At the r2SCAN+rVV10 level, (Zn, Hf)-codoped w-GaN with Zn on 16.7% and Hf on 16.7% of cation sites (cell relaxed to zero stress, single Ga32Zn8Hf8N48 SQS, lowest-energy polarization inversion path found with no imposed uniformity, 48 f.u.) (remark: not checked against measurements) shows an energy barrier to polarisation reversal, ΔE_b of 87.3 meV per formula unit.
At the r2SCAN+rVV10 level, tetrakis(dimethylamido)hafnium adsorbed on a full inhibitor layer of ethanol (bound by EtOH → C2H5O* + ½ H2; 4.2 per nm²), less one molecule per cell, on clean (111) surface of platinum (1.67 nm² supercell) (remark: not checked against measurements) shows a molecular E_ads, negative for exothermic adsorption of -1.56 eV.
At the DD-RSH-CAM level, Mg on Si's site in zinc-blende GeSi (F-43m) shows a most positive thermodynamically stable charge state of 0.00 e.
According to transition-state theory on optB88-vdW//r2SCAN+rVV10, the reaction [C6H6N]* + MoOF4 → F* + [C6H6N]MoOF3* at a full inhibitor layer of aniline (bound by aniline → C6H6N* + ½ H2; 4.5 per nm²) on clean TiN(100) surface (supercell area 1.78 nm², p_gas = 10 Pa) (remark: not checked against measurements; from a constrained structure, not a true saddle; in the adsorbed product the ligand only bridges to the surface; other bonds change too; the adsorbed precursor is ionized, so this holds only at about one per cell; the top may be a constrained point on the way into the layer; with estimated vibrations) has a log10 of the net rate per site in s⁻¹ at 250 °C, ignoring competing reactions of -7.6, a log10 of the net rate per site in s⁻¹ at 400 °C, ignoring competing reactions of -5.9 and a log10 of the net rate per site in s⁻¹ at 550 °C, ignoring competing reactions of -4.7.